DFT (PBEsol) predicts that a sheet of PdNb2S6 has a formation energy of -0.93 eV/atom. hybrid DFT (HSE06) gives a 2D form of PbBr2 a computed band gap of 3.67 eV. DFT (PBE) predicts that molybdenum on the vanadium site (Mo_V) in CrVO4-type FeVO4 (1 in 6) (remark: not the ground state) has a net spin moment of the cell of 29 μB and a largest spin moment on one atom of 3.923 μB. AM05 gives Hf8BN3O4 (space group R-3m) (remark: doubtful: it includes the strain energy of another functional's geometry) a formation energy of -2.07 eV/atom. DFT (PBEsol) predicts that Al substituting for Ge in WGeSi (space group P4/mmm) (1 in 8) has a substitution energy of -0.44 eV. hybrid DFT (HSE06) gives the (11-20) surface of ordered PbS0.5Se0.5 (space group R-3m) (10.6 Å film) an electron affinity of 4.20 eV. r2SCAN+D3(BJ) predicts that InGa5Te6 (space group Cm) has a volume of 31.3 Å³/atom. DFT (PBEsol) gives Ni3Bi4 (space group C2/m) a density of states within about 0.2 eV of the Fermi level of 0.465 states/eV per atom. PBE+D3 predicts that zinc-blende BeSe (space group F-43m) has a computed band gap of 2.68 eV. Experiment gives it a band gap of 4.2 eV. DFT (PBEsol) gives Ta2O5 (space group Cmmm) a computed widest gap near the Fermi level of 2.020 eV and a computed gap between filled and empty levels of 2.020 eV. As measured, Ta2O5 (phase not stated) has a band gap of 4.0 eV (approximate). hybrid DFT (HSE06) predicts that a (11-20) film of ScAlN2 (about 8 Å thick ({110} on the underlying cubic axes)) has a computed smallest direct gap of 2.013 eV. DFT (PBE) gives the (11-20) surface of LuScO3 (space group P3m1) (5.1 Å film) an ionization potential of 4.02 eV.